Calculated properties

At the r2SCAN+rVV10 level, 4H-structured PrScO3 (cell relaxed at zero pressure) (remark: not checked against measurements; the 4H hexagonal cell's phonons weren't tested) shows an energy relative to the perovskite phase of 679.3 meV per formula unit.

According to LDA, CaGeO3 in its defect-pyrochlore form (cell relaxed at zero pressure) (remark: not checked against measurements; the defect-pyrochlore cell's phonons weren't tested) has an energy relative to the perovskite phase of 1299.4 meV per formula unit.

At the GGA-PBEsol level, 4H-structured YScO3 (cell relaxed at zero pressure) (remark: not checked against measurements; the 4H hexagonal cell is probably only metastable; the 4H hexagonal cell's phonons weren't tested) shows an energy relative to the perovskite phase of 432.9 meV per formula unit.

At the GGA-PBEsol level, ilmenite-type SrGeO3 (stress-free) (remark: not checked against measurements; the ilmenite-type cell's phonons weren't tested) shows an energy relative to the perovskite phase of 307.5 meV per formula unit.

At the LDA level, BiScO3 in its defect-pyrochlore form (cell relaxed at zero pressure) (remark: not checked against measurements; the defect-pyrochlore cell is partly reconstructed; the defect-pyrochlore cell's phonons weren't tested) shows an energy relative to the perovskite phase of 621.0 meV per formula unit.

According to LDA, defect-pyrochlore BaSnO3 (stress-free) (remark: not checked against measurements; the defect-pyrochlore cell's phonons weren't tested) has an energy relative to the perovskite phase of 1362.4 meV per formula unit.

At the GGA-PBEsol level, 4H-structured CdTiO3 (cell relaxed at zero pressure) (remark: not checked against measurements; the 4H hexagonal cell's phonons weren't tested) shows an energy relative to the perovskite phase of 221.5 meV per formula unit.

According to LDA, 4H-structured TbScO3 (cell relaxed at zero pressure) (remark: not checked against measurements; the 4H hexagonal cell's phonons weren't tested) has an energy relative to the perovskite phase of 562.3 meV per formula unit.

At the HSE06 on r2SCAN+rVV10 geometries level, SrTiO3 ilmenite (cell relaxed at zero pressure) (remark: not checked against measurements; the ilmenite-type cell's phonons weren't tested) shows an energy relative to the perovskite phase of 553.9 meV per formula unit.

According to r2SCAN+rVV10, 4H-structured LaInO3 (cell relaxed at zero pressure) (remark: not checked against measurements; the 4H hexagonal cell is probably only metastable; the 4H hexagonal cell's phonons weren't tested) has an energy relative to the perovskite phase of 601.7 meV per formula unit.

According to LDA, 4H hexagonal NdAlO3 (stress-free) (remark: not checked against measurements; the 4H hexagonal cell's phonons weren't tested) has an energy relative to the perovskite phase of 518.1 meV per formula unit.

At the GGA-PBEsol level, 4H-structured RbTaO3 (cell relaxed at zero pressure) (remark: not checked against measurements; the 4H hexagonal cell's phonons weren't tested) shows an energy relative to the perovskite phase of 263.7 meV per formula unit.

According to GGA-PBEsol, ilmenite-type LaYO3 (stress-free) (remark: not checked against measurements; the ilmenite-type cell's phonons weren't tested) has an energy relative to the perovskite phase of 177.5 meV per formula unit.

At the GGA-PBEsol level, CaTiO3 in its defect-pyrochlore form (cell relaxed at zero pressure) (remark: not checked against measurements; the defect-pyrochlore cell's phonons weren't tested) shows an energy relative to the perovskite phase of 1855.2 meV per formula unit.

At the r2SCAN+rVV10 level, 4H-structured LaYbO3 (cell relaxed at zero pressure) (remark: not checked against measurements; the 4H hexagonal cell is probably only metastable; the 4H hexagonal cell's phonons weren't tested) shows an energy relative to the perovskite phase of 680.5 meV per formula unit.

At the HSE06 on r2SCAN+rVV10 geometries level, defect-pyrochlore PbSnO3 (stress-free) (remark: not checked against measurements; the defect-pyrochlore cell's phonons weren't tested) shows an energy relative to the perovskite phase of 115.3 meV per formula unit.

At the GGA-PBEsol level, 4H-structured NaTaO3 (cell relaxed at zero pressure) (remark: not checked against measurements; the 4H hexagonal cell's phonons weren't tested) shows an energy relative to the perovskite phase of 609.3 meV per formula unit.

According to LDA, ilmenite-type NdGaO3 (stress-free) (remark: not checked against measurements; the ilmenite-type cell's phonons weren't tested) has an energy relative to the perovskite phase of 1059.2 meV per formula unit.

At the LDA level, 4H-structured PbHfO3 (cell relaxed at zero pressure) (remark: not checked against measurements; the 4H hexagonal cell's phonons weren't tested) shows an energy relative to the perovskite phase of 478.2 meV per formula unit.

At the r2SCAN+rVV10 level, KNbO3 in its defect-pyrochlore form (cell relaxed at zero pressure) (remark: not checked against measurements; the defect-pyrochlore cell's phonons weren't tested) shows an energy relative to the perovskite phase of 385.3 meV per formula unit.

At the HSE06 on r2SCAN+rVV10 geometries level, KTaO3 in its defect-pyrochlore form (cell relaxed at zero pressure) (remark: not checked against measurements; the defect-pyrochlore cell's phonons weren't tested) shows an energy relative to the perovskite phase of 109.3 meV per formula unit.

At the r2SCAN+rVV10 level, 4H-structured LaGaO3 (cell relaxed at zero pressure) (remark: not checked against measurements; the 4H hexagonal cell's phonons weren't tested) shows an energy relative to the perovskite phase of 428.5 meV per formula unit.

According to LDA, 4H-structured LaErO3 (cell relaxed at zero pressure) (remark: not checked against measurements; the 4H hexagonal cell is probably only metastable; the 4H hexagonal cell is partly reconstructed; the 4H hexagonal cell's phonons weren't tested) has an energy relative to the perovskite phase of 349.2 meV per formula unit.

According to LDA, AgNbO3 ilmenite (cell relaxed at zero pressure) (remark: not checked against measurements; the ilmenite-type cell's phonons weren't tested) has an energy relative to the perovskite phase of 15.2 meV per formula unit.